Computed values

aminated monoclinic HfO2(001), with 3.8 bridging NH2 and 3.8 bridging OH per nm², reaction N-H* + Hf(NMe2)4 → N-Hf(NMe2)3* + HNMe2 (first ligand exchange), in-plane supercell area 1.06 nm² by r2SCAN+rVV10 -> ZPE shift of the forward reaction barrier, from the adsorbed state -0.10 eV, zero-point energy correction to the transition-state energy relative to the separated reactants -0.09 eV, zero-point vibrational contribution to ΔE_ads in the pre-reaction state 0.01 eV, ZPE correction to the reaction energy, separated reactants → separated products -0.02 eV
low-density amorphous InGaZnO4 (4.75 g/cm³), O atom (bonded to 2 Ga and 1 Zn at 1.86 to 1.95 Å), melt-quench model no. 6, without defects by r2SCAN with semicore states (remark: such values missed their lab check; a learned potential made the glass) -> NQCC C_Q for ¹⁷O 5.76 MHz
α-cristobalite SiO2(101) with 4.9 × 10¹⁴ F atoms/cm², recoil ejection of F from the surface, kick 25° from the outward normal at a random open azimuth to the F atom, which has 1 F-Si bond to the surface and is outermost, 1.63 nm² cell at 0 K, one trajectory after a recoil of 8.116 eV by r2SCAN molecular dynamics -> peak retarding force on the recoiling fluorine atom 4.96 eV/Å, vertical rise Δz of F at maximum force 0.40 Å, off-normal flight angle at the point of F escape 28 degrees, E_kin,∥(F) on clearing the surface 0.14 eV, slab kinetic energy as the F atom clears the surface 0.19 eV, largest slab-atom displacement at the moment the ejected F comes clear 0.48 Å
Be-substituted polar orthorhombic ZrO2 with Be on 9.38% of cation sites and 4.69% of the O sites vacant to compensate it, cell and ions relaxed to zero stress, single Zr29Be3O61 SQS cell by r2SCAN+rVV10 (remark: a more distorted form of the stress-free polar phase is lower) -> volume per cation 33.79 Å^3, ⟨δ_polar⟩ of the anions from fluorite sites 0.184 Å